Computed values

* MgHfN2 (R-3m): WC volume 11.2 Å³/atom
* CaAl2Te4 (P4/nbm, no. 125), -0.5% isotropic strain within the (001) plane: SevenNet-l3i5 (machine-learned potential) volume 32.0 Å³/atom